Computed values

We ran DFT (r2SCAN) on interstitial H next to interstitial O in diamond cubic Si (space group Fd-3m) (charge +1, Cs symmetry, local vibrational mode: the 4th highest of 4) and found that its harmonic wavenumber ν̃ is 662 cm^-1 and its ¹⁸O-labelled mode wavenumber in the harmonic approximation (label replacing the ¹⁶O of the defect) is 655 cm^-1. We ran r²SCAN+rVV10 on the band of the rock of CH2 bonded to C and Si (mixed with the rock of CH2 bonded to two C; the lower in wavenumber of 2 such; one mode per cell) at the reacting site after the step O-H* + Si(nPr)(OMe)3 → O-Si(nPr)(OMe)2* + MeOH on a-SiO<sub>2</sub> surface at a coverage of 4.1 OH/nm² (1.5 nm² per periodic cell) (remark: such values missed their lab check in r2SCAN+rVV10; one small patch, and a learned potential made the glass; the product may have lower forms; less sure, as it couples to atoms that were held) and found that its band position (harmonic approximation) is 678 cm^-1 and its harmonic frequency with H replaced by D is 524 cm^-1.